| Formula | Symmetry | System | Method | Remark | Result |
|---|---|---|---|---|---|
| BaIn2O4 | P21/m | K on Ba's site, in the growth that favours it most | r²SCAN with HSE06 band edges | further charges may be stable | formation energy with the Fermi level at midgap 0.67 eV |
| nickel iridium germanide (NiIrGe2) | P2_1/m | - | r2SCAN | - | magnitude of CQ(Ir) 323 MHz; highest Ir NQR frequency 163 MHz |
| Al2GeSe | I-42d | point defect V_Ge | r²SCAN with HSE06 band edges | further charges may be stable | ZPL (h⁺ capture at q = -1) 1.08 eV |
| scandium chromium silicide (ScCrSi) | Pnma | - | r²SCAN+SOC | - | magnetocrystalline anisotropy K 0.19 MJ/m³; anisotropy energy E_ani 0.062 meV per magnetic atom |
| V-Ni-Sn compound V2Ni9Sn | P4/mmm | - | r2SCAN | - | Curie temperature (Tc) 137 K; molecular-field ordering temperature 158 K; asymptotic Curie temperature 158 K; bandwidth of spin-wave excitations 141 meV; spin-wave stiffness coefficient 899 meV Å²; Aex 4.1 pJ/m |
| magnesium beryllium telluride (MgBeTe2) | I-42d | - | r²SCAN+rVV10 and r²SCAN | - | h⁺ polaron eff. mass 0.71 m_0 |
| Ca5Sb2P | Pnma | - | r²SCAN+rVV10 | - | electron effective mass for density of states calculations 1.1 m_0; conduction-band effective DOS at 300 K 2.7e+19 cm⁻³; energy offset of the next same-spin conduction band 0.08 eV; valence-band hole effective mass 2.9 m_0; DOS effective mass m*_DOS (holes) 6.0 m_0; 300 K effective density of valence-band states NV 3.7e+20 cm⁻³ |
| SiN1.333 glass | - | point defect Os_Si, mean over sites | HSE06 | this method failed its lab check in oxides; a learned potential made the glass | (0/2−) level relative to the valence band maximum 2.56 eV; (0/2−) level's depth below the conduction band minimum 1.65 eV |
| barium manganese vanadium oxide (BaMnV2O8) | P-3 | - | r²SCAN+SOC | - | magnetocrystalline anisotropy K -0.021 MJ/m³; anisotropy energy E_ani -0.022 meV per magnetic atom |
| Sb2TeSe2 | R-3m | holes | HSE06+SOC | - | 900 K Seebeck coefficient when doped to 1e+18 carriers per cubic centimeter 27 μV K⁻¹ |
| La2IrO6 | P21/c | - | r2SCAN | - | electric field gradient (EFG) Vzz at iridium nuclei -6.87 ×10²¹ V/m²; asymmetry parameter of the electric field gradient at Ir 0.92 |
| Sc12MgCo6 | Im-3 | - | r2SCAN | - | bandwidth of spin-wave excitations 296 meV |
| columbite-type Nb2MgO6 | - | - | r²SCAN with HSE06 band edges | - | p-type limit of EF − EV 2.13 eV |
| Ca3La | P4/nmm | - | r2SCAN | - | mean Bader effective charge QB of Ca 0.18 e; mean Bader effective charge QB of La -0.51 e |
| CoRhPt | C2/m | - | r2SCAN | - | electric field gradient (EFG) Vzz at platinum nuclei 5.67 ×10²¹ V/m²; asymmetry parameter of the electric field gradient at Pt 0.34 |
| AuCsBr2Cl6 | P1 | - | r²SCAN+rVV10 | - | magnitude of CQ(Au) 29.5 MHz; highest Au NQR frequency 15.8 MHz |
| Y-Pd-Zn compound Y8PdZn2 | C2/m | - | r2SCAN | - | Drude plasma frequency 1.61 eV; root-mean-square Fermi velocity 2.07 ×10⁵ m/s; interconnect figure of merit ρλ 43.1 ×10⁻¹⁶ Ω m²; minimum plasma energy ħω_p 1.19 eV; ħω_p (max) 1.85 eV; figure of merit ρλ along the optimal transport axis 34.3 ×10⁻¹⁶ Ω m² |
| yttrium chromium manganese silicide (YCrMnSi2) | I-4m2 | - | r²SCAN+SOC | - | Y orbital moment for magnetization along the c axis -0.001 μ_B; Cr orbital moment for magnetization along the c axis -0.011 μ_B; Mn orbital moment for magnetization along the c axis 0.013 μ_B; mL(Y) with spins along the a direction -0.003 μ_B; mL(Cr) with spins along the a direction -0.013 μ_B; mL(Mn) with spins along the a direction 0.013 μ_B |
| chromium tin selenide (Cr3Sn2Se8) | C2/m | - | r2SCAN | - | rms displacement u_rms of Se along [100] at T = 298 K 0.096 Å; rms displacement of Se along the b axis at 298 K 0.093 Å; √⟨u_c²⟩ of Se at 298 K 0.098 Å |
| cesium mercury indium bromide (CsHgInBr4) | C2/m | - | r²SCAN+rVV10 | - | electric field gradient (EFG) Vzz at mercury nuclei -3.03 ×10²¹ V/m²; asymmetry parameter of the electric field gradient at Hg 0.89 |
| Zr2TaFe | P4mm | - | r²SCAN+SOC | - | mL(Ta) with spins along the a direction -0.017 μ_B |
| CuLa3SiS7 | P6_3 | - | r²SCAN+SOC | - | S (undoped, 900 K) -961 μV K⁻¹ |
| MgZr2Co2 | Immm | - | r2SCAN | - | average spin moment per Co atom including induced moments 0.52 μ_B |
| Ag2VO6As | P-1 | point defect As_i | r²SCAN with HSE06 band edges | further charges may be stable | ZPL (h⁺ capture at q = +1) 1.74 eV; reorganization energy for hole capture by the q = +1 defect 0.86 eV; PL peak position for radiative hole capture by the +1 charge state 0.88 eV |